RPBE predicts that NbTaAsP(010) surface (space group Pc, no. 7) (9.6 Å thick) has an ionization potential of 3.85 eV.
MACE-MPA-0 (machine-learned potential) predicts that a sheet of Hf4Te7Se has an energy of formation of -0.92 eV per atom.
GGA-PBE predicts that the (11-20) surface of HfN (space group P63mc) (5.2 Å film) (remark: doubtful: it includes the strain energy of another functional's geometry) has a surface energy of 1.18 J/m².
r²SCAN predicts that fluorite-type CoSi2(111) surface (9.2 Å thick) has a density of states within about 0.2 eV of the Fermi level of 0.683 states/eV per atom.